First-principles data

Formula & Case & Functional & Remark & Result \\
\hline
(101)-oriented alpha-cristobalite SiO2 with 4.9 Q3 Si-OH surface sites per nm² & band of the bend of CH bonded to two C and Ru (mixed with the C-C stretch of CH bonded to two C and Ru; wag of CH2 bonded to two C; the highest in wavenumber of 8 such; 2 modes per cell) at the reacting site after the step Ru(chd)(CO)3 → Ru(chd)(CO)2* + CO (chd = 1,3-cyclohexadiene), slab model with a cell area of 1.6 nm² & rev-vdW-DF2 & not checked against measurements; the product may have lower forms & infrared intensity I_⊥ (per cell, field perpendicular to the surface plane) 3.5 km/mol \\
otherwise H-passivated (111) surface of Si & band of the wag of SiH2 bonded to two Si (one mode per cell) at the reacting site after the step Si2H6(g) → Si2H5* + H* (at two neighbouring top atoms (bare Si and bare Si)), slab model with a cell area of 1.2 nm² & DFT-PBEsol & not checked against measurements; the product may have lower forms; rough, from few k-points & sum of the two in-plane components of the infrared intensity per cell 44 km/mol \\
NH2/NH-terminated β-Si3N4(0001) (6.0 NH2 nm⁻², 6.0 NH nm⁻²) & band of the symmetric Si-N stretch of NH bonded to two Si (mixed with the skeletal bend at Si bonded to C, N and two O; antisymmetric Si-O stretch of O bonded to C and Si; the higher in wavenumber of 2 such; one mode per cell) at the reacting site after the step N-H* + Si(nPr)(OMe)3 → N-Si(nPr)(OMe)2* + MeOH, slab model with a cell area of 1.5 nm² & DFT-PBEsol & not checked against measurements; the product may have lower forms; rough, from few k-points & sum of the two in-plane components of the infrared intensity per cell 67 km/mol \\